Task: estimate the r2SCAN result for Zr2WC3 (C2/m).
Answer: formation energy -0.65 eV per atom

Q: What does r2SCAN give for Si3N4 (C2/m)?
A: The formation energy is -1.18 eV per atom.
In experiments on Si3N4 (β, P63), the formation enthalpy is -852 kJ/mol.

Task: estimate the HSE06 result for AcWN3 (Amm2).
Answer: formation energy -1.00 eV per atom

Q: What does r2SCAN give for Sr3GeN3 (R-3)?
A: The formation energy is -0.80 eV per atom.

Task: estimate the r²SCAN+rVV10 result for Cs2ScTiO3N (P21/m).
Answer: formation energy -2.52 eV per atom

Task: estimate the r2SCAN result for chalcopyrite BeSiN2 (I-42d).
Answer: formation energy -1.40 eV per atom

Task: estimate the r2SCAN result for Ca2Hf2ZrC3O2 (I4/mmm).
Answer: formation energy -1.81 eV per atom

Task: estimate the r2SCAN result for RhIr4Cd2SiB2 (P4/mbm).
Answer: formation energy -0.32 eV per atom

Task: estimate the r²SCANh result for Sr16Bi8AuSc7O48 (P-1).
Answer: formation energy -2.53 eV per atom

Q: What does r2SCAN give for tetragonal scheelite BiVO4?
A: The formation energy is -2.12 eV per atom.

Q: What does r2SCAN give for Zr3Rh4Si4 (Immm)?
A: The formation energy is -1.10 eV per atom.

Task: estimate the r2SCAN result for BaSr2As2 (P-3m1).
Answer: formation energy -1.35 eV per atom

Q: What does r2SCAN give for TbFeAl2 (Cmcm)?
A: The formation energy is -0.33 eV per atom.

Q: What does revTPSS give for KMo6Se2S10 (P-1)?
A: The formation energy is -0.82 eV per atom.

Q: What does r2SCAN give for K4(PO4)(OH) (P2_13)?
A: The formation energy is -2.07 eV per atom.

Task: estimate the r2SCAN result for YRh2Si2 (I4/mmm).
Answer: formation energy -1.19 eV per atom